Calculated properties

With GGA-PBEsol, we obtain for LiMoPO (space group Pmma) an electronic density of states near the Fermi level (within about 0.4 eV) of 0.584 states/eV per atom. Calculations on Sc$_{7}$Ni$_{2}$Te$_{2}$ (space group Imm2, no. 44) (+3% [100] uniaxial strain) with HSE yield an electronic density of states near the Fermi level (within about 0.4 eV) of 0.602 states/eV per atom, an E$_{strain}$ of 6.099 meV per atom and a σ (uniaxial, tension positive) of 2.897 GPa. Calculations on HfW$_{4}$Se$_{5}$Te$_{5}$ (space group P3m1, no. 156) with r²SCAN+rVV10 yield an electronic density of states near the Fermi level (within about 0.4 eV) of 0.476 states/eV per atom. With r²SCAN+rVV10, we obtain for Ti$_{2}$RuNi$_{2}$Si$_{5}$ (space group P4mm, no. 99) an electronic density of states near the Fermi level (within about 0.4 eV) of 0.392 states/eV per atom and a configurational energy (P4/mmm ordering taken as zero) of -4.437 meV per atom. Calculations on ScRhCoSi$_{2}$ (space group C2, no. 5) with r²SCAN yield an electronic density of states near the Fermi level (within about 0.4 eV) of 0.469 states/eV per atom and a configurational energy (I$\bar{4}$m2 ordering taken as zero) of -8.056 meV per atom. With r²SCAN, we obtain for NbMoSiC$_{3}$ (space group P3m1, no. 156) an electronic density of states near the Fermi level (within about 0.4 eV) of 0.340 states/eV per atom. Calculations on Cd2In3MnS8 (space group R-3m) (on the lattice of Mg2In3MnS8) with DFT-LDA yield an electronic density of states near the Fermi level (within about 0.4 eV) of 0.294 states/eV per atom, a spin polarization near E$_{F}$ of -70.55 % and a maximum local spin moment of 2.011 Bohr magnetons. With GGA-PBEsol, we obtain for HfZrTi$_{2}$Nb$_{4}$Ge$_{4}$ (space group Amm2, no. 38) (+1% [100] uniaxial strain) an electronic density of states near the Fermi level (within about 0.4 eV) of 0.558 states/eV per atom, an E$_{strain}$ of 1.379 meV per atom and a σ (uniaxial, tension positive) of 2.760 GPa. Calculations on Hf3NbSe7Te (space group P3m1) with TM yield an electronic density of states near the Fermi level (within about 0.4 eV) of 0.269 states/eV per atom. Calculations on V$_{11}$Mn (space group Immm, no. 71) with r²SCAN yield an electronic density of states near the Fermi level (within about 0.4 eV) of 1.392 states/eV per atom, a polycrystalline shear modulus in the Voigt-Reuss-Hill approximation of 34.25 GPa, a Hill Young's modulus E$_{H}$ of 97.26 GPa, a VRH Poisson's ratio of 0.420, a speed of sound (longitudinal, polycrystalline) of 6.143 km s⁻¹ and a polycrystalline shear wave velocity of 2.282 km s⁻¹. Calculations on Ir$_{3}$CuZn$_{4}$ (space group Cmmm, no. 65) with GGA-PBEsol (remark: doubtful: it relaxed to a cell whose proportions differ from the given one's by over 8%) yield an electronic density of states near the Fermi level (within about 0.4 eV) of 0.438 states/eV per atom and a configurational energy (I4/mmm ordering taken as zero) of -1.023 meV per atom. Calculations on Ni$_{4}$Cu$_{5}$Sn$_{3}$ (space group P3m1, no. 156) with r²SCAN yield an electronic density of states near the Fermi level (within about 0.4 eV) of 0.450 states/eV per atom. With vdW-DF, we obtain for PdNi$_{6}$Ag$_{3}$Sn$_{2}$ (space group P$\bar{3}$m1, no. 164) (with the lattice vectors of PdNi$_{6}$Cu$_{3}$Sn$_{2}$) an electronic density of states near the Fermi level (within about 0.4 eV) of 0.654 states/eV per atom. With GGA-PBEsol, we obtain for Pt$_{7}$Ni$_{4}$ (space group P$\bar{1}$, no. 2) an electronic density of states near the Fermi level (within about 0.4 eV) of 1.488 states/eV per atom, a spin polarization near E$_{F}$ of -32.41 % and a maximum local spin moment of 0.724 Bohr magnetons. Calculations on Co$_{7}$NiGe$_{4}$ (space group C2/m, no. 12) with GGA-PBEsol yield an electronic density of states near the Fermi level (within about 0.4 eV) of 1.056 states/eV per atom, a spin polarization near E$_{F}$ of -21.00 % and a maximum local spin moment of 0.917 Bohr magnetons. With r²SCAN, we obtain for IrGa$_{2}$O$_{6}$ (space group Pnnm, no. 58) (-2% [100] uniaxial strain) an electronic density of states near the Fermi level (within about 0.4 eV) of 0.449 states/eV per atom, an E$_{strain}$ of 1.348 meV per atom and a σ (uniaxial, tension positive) of -1.728 GPa.